First-principles data

Li2Ga2F [No. 164]
functional: the learned potential PET-MAD, at its own relaxed structure and not DFT's
mean atomic volume of the MLFF-optimized structure: 13.33 Å³ per atom
formation energy from a machine learning potential at its own optimized geometries: -1.322 eV/atom
ML-potential decomposition energy (negative if stable, all structures relaxed with the same potential): 130 meV/atom

Sr2PdTiO6 [No. 148]
functional: DFT-r2SCAN
net spin moment: 0.00 Bohr magnetons per atom

Sr3PbS4 [No. 47]
functional: DFT-r2SCAN
highest hole effective mass in any crystal direction: 1.46 m₀
energy separation between the highest and second-highest valence bands at the VBM k-point: 1.06 eV

KTlSe [P-62m]
functional: a learned potential, on a structure that the potential relaxed and DFT didn't
volume after relaxation with a machine-learning interatomic potential instead of DFT: 31.29 Å³ per atom
energy of formation ΔEf from a machine-learned interatomic potential at the geometry optimized with that potential rather than DFT: -0.777 eV/atom
machine-learned force field energy above the hull of competing phases (MLFF-optimised geometry, not optimised by DFT): 45 meV/atom

LiY2IrI2 [R-3m]
functional: a learned potential, which relaxed it where DFT didn't
MLIP equilibrium volume V0: 27.37 Å³ per atom
ML-potential formation energy at its own relaxed geometry: -1.091 eV/atom
energy above the convex hull after relaxation with a machine-learned potential alone: 102 meV/atom

AcAsS [Pnma]
functional: r²SCAN+D4
net spin moment: 0.00 Bohr magnetons per atom

ordered Cs0.5Na0.5O [No. 194]
functional: DFT-r2SCAN
εs: 9.5

bismuth(III) bromide [No. 12]
functional: HSE06+D3
calculated minimum direct energy gap: 3.43 eV
density: 5.45 g/cm³
decomposition energy (negative if stable): -305 meV/atom
experiment: BiBr3 (P21/c): density 5720 kg/m³ (298 K)

K2CdSn4 [Imm2]
functional: r²SCAN+rVV10
net spin moment: 0.00 Bohr magnetons per atom

InTe [Fm-3m]
functional: DFT-r2SCAN
intrinsic resistivity at 300 K: 24.7 μΩ·cm

barium disulfide [No. 15]
functional: DFT-r2SCAN
me*: 0.52 m₀

RbTh2PdAs3 [No. 187]
functional: r²SCAN+rVV10
ΔHf: -1.20 eV/atom